Calculated properties

intermetallic TaRu<sub>7</sub> (P-6m2), ruthenium vacancy hopping, path: the easiest that leads in all three directions by r2SCAN on a learned potential's paths → activation energy for migration in all three dimensions 1.80 eV
ordered TiGe<sub>0.5</sub>Si<sub>1.5</sub> (C222<sub>1</sub>), diffusion of interstitial silicon, path: the easiest that leads in all three directions by r2SCAN on a learned potential's paths → activation energy for migration in all three dimensions 0.37 eV
titanium tin oxide (TiSn<sub>3</sub>O<sub>8</sub>) (Immm), oxygen vacancy hopping, ion charge: -2, path: the easiest that leads in all three directions by r2SCAN on a learned potential's paths → activation energy for migration in all three dimensions 1.49 eV
Mg2NiRh5B2 (P4/mbm), B migration by the vacancy mechanism, path: the easiest that leads in all three directions by r2SCAN on a learned potential's paths → activation energy for migration in all three dimensions 2.75 eV
ordered inverse spinel Mg<sub>2</sub>TiO<sub>4</sub>, oxygen vacancy hopping, ion charge: -2, path: the easiest that leads in all three directions by r2SCAN on a learned potential's paths → activation energy for migration in all three dimensions 1.14 eV
intermetallic V<sub>3</sub>Co (Pm-3n), vanadium vacancy hopping, path: the easiest that leads in all three directions by r2SCAN on a learned potential's paths → activation energy for migration in all three dimensions 1.95 eV
calcium gallium oxide (Ca<sub>3</sub>Ga<sub>2</sub>O<sub>6</sub>) (I4/mmm), calcium vacancy hopping, ion charge: 2, path: the easiest that leads in all three directions by r2SCAN on a learned potential's paths → activation energy for migration in all three dimensions 3.09 eV
Sr2Sb2O7 (Imma), O migration by the vacancy mechanism, charge: -2, path: the easiest that leads in all three directions by r2SCAN on a learned potential's paths → activation energy for migration in all three dimensions 0.88 eV